1. Pca2₁ HfO<sub>2</sub> with Y on 6.25% and Nb on 6.25% of the cation sites, epitaxial constraint: polar phase (001), biaxial strain 0%, orientation of lowest energy for this phase, 1 SQS, Hf<sub>28</sub>Y<sub>2</sub>Nb<sub>2</sub>O<sub>64</sub>: r²SCAN+rVV10 mean Bader charge on Y atoms 2.25 e, mean Bader charge on Hf atoms 2.73 e, mean Bader charge on Nb atoms 2.88 e, mean Bader charge on O atoms -1.35 e
2. elementary reaction SiH<sub>3</sub>CH<sub>3</sub>* → SiH<sub>2</sub>CH<sub>3</sub>* + H* on the Si-terminated (111) surface of C54-phase TiSi<sub>2</sub> at a preadsorbed F coverage of 15.4 nm⁻², slab cell with a surface area of 1.36 nm²: r²SCAN+rVV10//rev-vdW-DF2 (remark: the same calculation in rev-vdW-DF2 missed its lab check on clean surfaces' barriers; the layer has a lower arrangement that the search missed; the surface itself rearranges; counts from the reactant's rearranged layer; the top may be too high, as its layer is in a higher form than the reactant's; may include a further rebuilding of the surface; it binds differently on the clean surface; the clean surface's value is doubtful) transition-state energy relative to that on the clean surface, both referenced to the gas phase 2.29 eV
3. the reaction TaI5* + Si* → TaI4* + SiI* on Si-terminated TaSi2(10-12) precovered with 11.8 Si per nm², 1.53 nm² cell: rev-vdW-DF2 (remark: this method missed its lab check on clean surfaces' barriers; the barrier may be too high, as the path starts above the reactants' lowest state; the surface itself rearranges; the clean surface was searched harder than the layer) transition-state energy relative to that on the clean surface, both referenced to the gas phase 0.77 eV
4. short-circuited capacitor of tetragonal P4mm PbZr<sub>0.5</sub>Ti<sub>0.5</sub>O<sub>3</sub>(001) with Rh-terminated RhAl(001) electrodes, 17 cation planes thick, ending in PbO, ordered alloy, CsCl-type RhAl strained to fit the film, abrupt single-domain model: PBEsol with a finer k-mesh on r²SCAN+rVV10 geometries (remark: the same calculation in r2SCAN+rVV10 missed its lab check; the electrode is strained by up to 5.2%; includes any change in the interface's bonding) Φ<sub>n</sub>(P away from electrode) − Φ<sub>n</sub>(P toward electrode) 0.46 eV
5. Rh (space group Fm-3m), Mn-Mn pair (Mn on Rh's site), 108-site supercell: r2SCAN meta-GGA Mn–Mn interatomic distance (most energetically favourable geometry identified) 4.65 angstrom
6. one Re adatom on a bare (001)-oriented surface of the tetragonal W<sub>2</sub>N polymorph with the β-Mo<sub>2</sub>N crystal structure: r²SCAN+rVV10 (remark: this method missed its lab check on metal adatoms; the adatom is only metastable, as it can enter the surface; the adatom is metastable, as it's lower once it enters or rearranges the surface; functionals disagree on its spin; the slab's magnetism may be an artefact; the surface is metastable, as it has a lower form) adsorption energy relative to the free atom (negative = bound) -5.744 eV
7. amorphous In-Ga-Zn-O (In:Ga:Zn = 1:3:6), 84 O atoms, quenched sample no. 8, free of defects: HSE06 on r²SCAN geometries (remark: such values missed their lab check; a learned potential made the glass) mean absolute ¹⁷O quadrupolar coupling constant C_Q over all sites 3.88 MHz, magnitude of the ¹⁷O quadrupole coupling constant C_Q averaged over the 47 atoms with 3 metal nearest neighbors 4.89 MHz, magnitude of the ¹⁷O quadrupole coupling constant C_Q averaged over the 37 atoms with 4 metal nearest neighbors 2.60 MHz
8. InAl<sub>3</sub>P<sub>4</sub> (space group P-43m, no. 215), Cr<sub>i</sub> center, alloy with an ordered atomic arrangement: HSE06 hybrid DFT (remark: a lower state may be missing; a less sure level; may be too deep; less sure for a partly filled d or f shell; the host's gap may be too narrow; this method missed its lab check) (1+/0) level relative to the valence band maximum 2.34 eV, (1+/0) level's depth below the conduction band minimum 0.06 eV